When a fluorine atom occupying an oxygen lattice site neighboring a gallium vacancy in monoclinic Ga2O3 (Ga site: 4-fold O coordination, mean distance 1.84 Å, O site: 3-fold Ga coordination, mean distance 1.91 Å, net moment 3 μB (q = +1) and 2 μB (q = 0), metastable geometry for q = 0) is calculated with HSE06 + one-dimensional multiphonon theory (remark: the spin is unsure; the host also self-traps holes; other routes probably dominate; such values missed their lab check badly, and real capture can be far faster), the direct multiphonon capture cross-section at 300 K (hole capture at charge 0) is 5.9e-18 cm², the direct multiphonon capture cross-section at 150 K (hole capture at charge 0) is 9.4e-18 cm², the direct multiphonon capture cross-section at 450 K (hole capture at charge 0) is 4.3e-18 cm², the direct multiphonon capture coefficient at 300 K (hole capture at charge 0) is 3.6e-11 cm³/s and the activation energy of the capture cross-section near 300 K (hole capture at charge 0) is -0.02 eV.

We ran HISS + one-dimensional multiphonon theory with HSE06 coupling on a tantalum atom occupying a gallium lattice site in zinc blende GaAs in No. 216 (total spin moment of 0 μB in the +2 charge state and 1 μB in the +1 charge state) (remark: other routes probably dominate; such values missed their lab check badly, and real capture can be far faster) and found that its direct multiphonon capture cross-section at 300 K (hole capture at charge +1) is 6.4e-19 cm².

We ran HISS + one-dimensional multiphonon theory with HSE06 coupling on Ba on Hf's site next to F on O's site in monoclinic HfO2 in P21/c (on the O site with 3 Hf neighbours at a mean 2.08 Å, net spin 1 μB at charge +2 and 0 μB at charge +1) (remark: the host also self-traps holes; such values missed their lab check badly, and real capture can be far faster) and found that its direct multiphonon capture cross-section at 300 K (hole capture at charge +1) is 9.5e-17 cm².

We ran DD-r2SCAN + one-dimensional multiphonon theory with HSE06 coupling on a nickel atom occupying a tin lattice site in rutile SnO2 (net magnetization 0 μB (q = 0), 1 μB (q = -1), metastable geometry for q = -1) (remark: a lower electronic state was found; other routes probably dominate; depends on where the coupling is taken; such values missed their lab check badly, and real capture can be far faster) and found that its direct multiphonon capture cross-section at 300 K (hole capture at charge -1) is 5e-20 cm².

When a carbon-on-silicon antisite neighboring a fluorine atom occupying a carbon lattice site in 4H-SiC (on the hexagonal site of Si and the quasi-cubic site of C, magnetic moment 0 μB at charge +3 and 1 μB at charge +2, metastable configuration at charge +3) is calculated with r2SCAN + one-dimensional multiphonon theory with HSE06 coupling (remark: the repulsion is overstated; such values missed their lab check badly, and real capture can be far faster), the direct multiphonon capture cross-section at 300 K (hole capture at charge +2) is 4.8e-21 cm².

When a platinum atom occupying a magnesium lattice site in rock salt MgO (total spin moment of 1 μB in the -1 charge state and 0 μB in the -2 charge state) is calculated with r2SCAN + one-dimensional multiphonon theory with HSE06 coupling (remark: one vibration describes it poorly; from an extrapolated curve; other routes probably dominate; such values missed their lab check badly, and real capture can be far faster), the direct multiphonon capture cross-section at 300 K (hole capture at charge -2) is 1.4e-24 cm².

When a fluorine atom occupying an oxygen lattice site neighboring hydrogen in an interstitial position in ordered Hf0.5Zr0.5O2 in No. 7 (O position, neighbour shell 1 Hf + 2 Zr averaging 2.11 Å, spin moment 1 μB at q = +1, 0 μB at q = 0, metastable at q = +1) is calculated with r2SCAN + one-dimensional multiphonon theory with HSE06 coupling (remark: one charge is never the lowest (negative U); other routes probably dominate; depends on where the coupling is taken; such values missed their lab check badly, and real capture can be far faster), the direct multiphonon capture cross-section at 300 K (electron capture at charge +1) is 2.1e-17 cm².

When a nickel atom occupying a zirconium lattice site in monoclinic ZrO2 (total spin moment of 1 μB in the +1 charge state and 2 μB in the 0 charge state) is calculated with HISS + one-dimensional multiphonon theory with HSE06 coupling (remark: the same atoms are lower as another defect; a lower electronic state was found; the host also self-traps holes; such values missed their lab check badly, and real capture can be far faster), the direct multiphonon capture cross-section at 300 K (hole capture at charge 0) is 4.1e-16 cm².

We ran r2SCAN + one-dimensional multiphonon theory with HSE06 coupling on an osmium atom occupying an indium lattice site in bixbyite In2O3 in No. 206 (In site with O coordination number 6 and average bond distance 2.18 Å, supercell moment 3 μB for charge +2, 2 μB for charge +1) (remark: the host also self-traps holes; the repulsion is overstated; such values missed their lab check badly, and real capture can be far faster) and found that its direct multiphonon capture cross-section at 300 K (hole capture at charge +1) is 1.9e-24 cm².

We ran r2SCAN + one-dimensional multiphonon theory with HSE06 coupling on a germanium atom occupying a hafnium lattice site in hafnon (HfSiO4) (total spin moment of 0 μB in the 0 charge state and 1 μB in the -1 charge state) (remark: one charge is never the lowest (negative U); such values missed their lab check badly, and real capture can be far faster) and found that its direct multiphonon capture cross-section at 300 K (electron capture at charge 0) is 1.8e-17 cm².

We ran HISS + one-dimensional multiphonon theory with HSE06 coupling on an oxygen-on-nitrogen antisite in Si2N2O in No. 36 (net magnetization 0 μB (q = -1), 1 μB (q = -2), metastable geometry for q = -1) (remark: one charge is never the lowest (negative U); such values missed their lab check badly, and real capture can be far faster) and found that its direct multiphonon capture cross-section at 300 K (electron capture at charge -1) is 5.3e-22 cm².

When a phosphorus atom occupying an oxygen lattice site in wurtzite ZnO in No. 186 (total spin moment of 1 μB in the +2 charge state and 0 μB in the +1 charge state) is calculated with HISS + one-dimensional multiphonon theory with HSE06 coupling (remark: one charge is never the lowest (negative U); from an extrapolated curve; depends on where the coupling is taken; such values missed their lab check badly, and real capture can be far faster), the direct multiphonon capture cross-section at 300 K (hole capture at charge +1) is 2.8e-20 cm².

We ran r2SCAN + one-dimensional multiphonon theory with HSE06 coupling on an yttrium vacancy in bixbyite Y2O3 (Y site with O coordination number 6 and average bond distance 2.28 Å, supercell moment 1 μB for charge 0, 0 μB for charge -1) (remark: one charge is never the lowest (negative U); the host also self-traps holes; from an extrapolated curve; near or past the s-wave limit, so it only shows fast capture; such values missed their lab check badly, and real capture can be far faster) and found that its direct multiphonon capture cross-section at 300 K (hole capture at charge -1) is 4.7e-14 cm².

When a phosphorus atom occupying an aluminum lattice site in wurtzite AlN (net magnetization 1 μB (q = +1), 0 μB (q = 0), metastable geometry for q = +1) is calculated with r2SCAN + one-dimensional multiphonon theory with HSE06 coupling (remark: one charge is never the lowest (negative U); such values missed their lab check badly, and real capture can be far faster), the direct multiphonon capture cross-section at 300 K (electron capture at charge +1) is 1.2e-13 cm².

When nitrogen at a substitutional site neighboring tin at a substitutional site in diamond cubic Si (total spin moment of 0 μB in the +1 charge state and 1 μB in the 0 charge state) is calculated with HSE06 + one-dimensional multiphonon theory (remark: such values missed their lab check badly, and real capture can be far faster), the direct multiphonon capture cross-section at 300 K (hole capture at charge 0) is 7.4e-17 cm², the direct multiphonon capture cross-section at 150 K (hole capture at charge 0) is 1.1e-17 cm², the direct multiphonon capture cross-section at 450 K (hole capture at charge 0) is 1.9e-16 cm², the direct multiphonon capture coefficient at 300 K (hole capture at charge 0) is 1.2e-09 cm³/s and the activation energy of the capture cross-section near 300 K (hole capture at charge 0) is 0.07 eV.

We ran HISS + one-dimensional multiphonon theory with HSE06 coupling on a tantalum atom occupying a gallium lattice site in zinc blende GaP (total spin moment of 2 μB in the 0 charge state and 1 μB in the -1 charge state) (remark: the spin is unsure; one charge would lose its carrier to a band; such values missed their lab check badly, and real capture can be far faster) and found that its direct multiphonon capture cross-section at 300 K (electron capture at charge 0) is 4.1e-16 cm².